According to r2SCAN+rVV10, a free-standing (-101) film of 16 cation layers cut from monoclinic (P21/c) ZrO2 (bare) (remark: not checked against measurements) has a ⟨q_Bader⟩ of cations in cation layer 1 (surface layer = 1, average of both faces) of 2.59 e, a ⟨q_Bader⟩ of cations in cation layer 2 (surface layer = 1, average of both faces) of 2.66 e, a ⟨q_Bader⟩ of cations in cation layer 3 (surface layer = 1, average of both faces) of 2.67 e, a ⟨q_Bader⟩ of cations in cation layer 4 (surface layer = 1, average of both faces) of 2.68 e, a ⟨q_Bader⟩ of cations in cation layer 5 (surface layer = 1, average of both faces) of 2.67 e and a ⟨q_Bader⟩ of cations in cation layer 6 (surface layer = 1, average of both faces) of 2.67 e. According to r2SCAN+rVV10, a c-HfO2 (100) slab in vacuum (Fm-3m, 8 cation layers) (no adsorbates, symmetry imposed) (remark: not checked against measurements; keeps its phase only while its symmetry is held) has a ⟨q_Bader⟩ of cations in cation layer 1 (surface layer = 1, average of both faces) of 2.55 e, a ⟨q_Bader⟩ of cations in cation layer 2 (surface layer = 1, average of both faces) of 2.69 e, a ⟨q_Bader⟩ of cations in cation layer 3 (surface layer = 1, average of both faces) of 2.69 e and a ⟨q_Bader⟩ of cations in cation layer 4 (surface layer = 1, average of both faces) of 2.70 e. At the r2SCAN+rVV10 level, an isolated slab with 2 metal-atom layers built from bulk P42/nmc Hf0.5Zr0.5O2 in the (110) orientation (indexed using lattice parameters 3.6, 3.6 and 5.2 Å, alternating planes of hafnium and zirconium, uptake of 2 H2O per 26 Å² cell on each face) (remark: not checked against measurements) shows a ⟨q_Bader⟩ of cations in cation layer 1 (surface layer = 1, average of both faces) of 2.70 e.